DFT results

1. monoclinic HfO2 (P2_1/c), complex of Cu at an interstitial site and In on the Hf site, q = -1, S = 1/2, approximately C1 symmetry: DD-PBE0 on HSE06 geometries (remark: this charge is never the stable one) net spin on all the Cu atoms 0.26 electrons, net spin on all the Hf atoms 0.37 electrons, net spin on all the In atoms 0.00 electrons, net spin on all the O atoms 0.37 electrons